DFT results

An Al atom (in C6H19AlN3; bonded to 3 N, and to O of the surface) of reacted Al(NMe2)3 (turned into C6H19AlN3 (with H from the slab, on Al and O)) on a-Al2O3 functionalized with OH at 7.2 groups/nm² (coverage 0.90 per nm²) was studied in PBEsol ΔSCF on r2SCAN+rVV10 geometries (remark: its lab check passed, but had no case like this; one small patch, and a learned potential made the glass; the surface is metastable, as it has a lower form; other products may be lower), where its core-level Al 2p3/2 binding-energy shift (relative to the substrate's own line) equals 0.12 eV.